Computed values

Task: estimate the r2SCAN+SOC result for a (10-10)-oriented Sc6MoAs2 surface [P-62m, hexagonal] (film thickness 18.8 Å).
Answer: surface formation energy 1.04 J m⁻²

Task: estimate the DFT-HSE06 result for a (100)-oriented TiRuAgAl surface [I-4m2, tetragonal] (film thickness 7.5 Å) (remark: doubtful: it includes the strain energy of another functional's geometry).
Answer: surface formation energy 1.53 J m⁻²

Q: What does DFT-r2SCAN give for a (100)-oriented CsCu5Se3 surface [Pmma, orthorhombic] (film thickness 19.8 Å)?
A: The surface formation energy is 0.45 J m⁻².

Task: estimate the BEEF-vdW result for the (10-10) surface of LiYCu2P2 [P-3m1] (3.4 Å film) (remark: doubtful: it includes the strain energy of another functional's geometry).
Answer: surface formation energy 1.41 J m⁻²

Q: What does SOGGA give for a (010)-oriented NiPS surface [P21/c, monoclinic] (film thickness 5.5 Å) (remark: doubtful: it includes the strain energy of another functional's geometry)?
A: The surface formation energy is 0.91 J m⁻².

Q: What does HSE12 give for the (001) surface of NbPtSi [Pnma] (14.7 Å film) (remark: doubtful: it includes the strain energy of another functional's geometry)?
A: The surface formation energy is 2.53 J m⁻².

Q: What does SOGGA give for the (101) surface of ZrAuGe2 [P4/nmm] (14.4 Å film) (remark: doubtful: it includes the strain energy of another functional's geometry)?
A: The surface formation energy is 1.58 J m⁻².

Q: What does DFT-PBEsol give for a (100)-oriented RbCaSb surface [P4/nmm, tetragonal] (film thickness 8.0 Å)?
A: The surface formation energy is 0.48 J m⁻².

Q: What does DFT-r2SCAN give for a (110)-oriented Sc3Zr surface [P4/mmm, tetragonal] (film thickness 6.8 Å)?
A: The surface formation energy is 1.31 J m⁻².

Q: What does DFT-PBEsol give for a (010)-oriented antipolar orthorhombic HfO2 surface (film thickness 10.0 Å)?
A: The surface formation energy is 1.92 J m⁻².

Task: estimate the DFT (LDA) result for a (010)-oriented ScAgF4 surface [P21/c, monoclinic] (film thickness 10.3 Å) (remark: doubtful: it includes the strain energy of another functional's geometry).
Answer: surface formation energy 0.81 J m⁻²

Task: estimate the DFT-r2SCAN result for a (100)-oriented Zr2MoN3 surface [C2/m, monoclinic] (film thickness 5.7 Å).
Answer: surface formation energy 2.37 J m⁻²

Q: What does DFT-r2SCAN give for a (11-20)-oriented In5N2As2Sb surface [R3m, rhombohedral] (film thickness 6.0 Å)?
A: The surface formation energy is 0.40 J m⁻².

Q: What does HISS+SOC give for the (100) surface of HgTl4S2 [P-1] (11.6 Å film) (remark: doubtful: it includes the strain energy of another functional's geometry)?
A: The surface formation energy is 0.15 J m⁻².

Q: What does DFT-r2SCAN give for the (11-20) surface of LiInSe2 [R-3m] (11.7 Å film)?
A: The surface formation energy is 0.47 J m⁻².

Q: What does DFT-HSE06 give for a (110)-oriented ordered InTe0.5S0.5 surface [Pmn21, orthorhombic] (film thickness 9.4 Å) (remark: doubtful: it includes the strain energy of another functional's geometry)?
A: The surface formation energy is 0.24 J m⁻².

Task: estimate the DFT-r2SCAN result for the (110) surface of Li2CdSb [Fm-3m] (9.5 Å film).
Answer: surface formation energy 0.47 J m⁻²

Task: estimate the DFT-r2SCAN result for a (110)-oriented K3NbSe2Te2 surface [Fmm2, orthorhombic] (film thickness 12.1 Å).
Answer: surface formation energy 0.20 J m⁻²

Q: What does DFT-HSE06 give for a (110)-oriented La2PdGa surface [P4/mmm, tetragonal] (film thickness 5.1 Å) (remark: doubtful: it includes the strain energy of another functional's geometry)?
A: The surface formation energy is 0.76 J m⁻².

Q: What does BEEF-vdW give for a (11-20)-oriented CaZnGe surface [P63/mmc, hexagonal] (film thickness 8.5 Å) (remark: doubtful: it includes the strain energy of another functional's geometry)?
A: The surface formation energy is 0.95 J m⁻².

Task: estimate the PET-MAD-S 1.6 (machine-learned potential) result for the (001) surface of Fr5HF4 [I4/m] (12.3 Å film).
Answer: surface formation energy 0.07 J m⁻²

Task: estimate the PET-OMat-S (machine-learned potential) result for the (10-10) surface of Sr2MgS3 [P-3m1] (14.0 Å film).
Answer: surface formation energy 0.79 J m⁻²

Q: What does DFT-PBEsol give for a (110)-oriented Sc2CoIn surface [P4/mmm, tetragonal] (film thickness 8.9 Å)?
A: The surface formation energy is 1.37 J m⁻².

Q: What does DFT-PBEsol give for a (11-20)-oriented CsMgTlCl6 surface [P312, trigonal] (film thickness 9.9 Å)?
A: The surface formation energy is 0.18 J m⁻².